{"formula": "PtSnS", "sg": "P213", "xc": "r2SCAN+rVV10", "atomic volume [Å^3/atom]": 19}
{"formula": "monoclinic Ag2HgSiTe2Se2", "sg": "No. 5", "case": "(100) surface plane", "xc": "HSE06, as a correction to r2SCAN+rVV10", "ionisation energy calculated with HSE06 [eV]": 5.16, "electron affinity χ of the lowest-energy surface calculated with HSE06 [eV]": 4.09}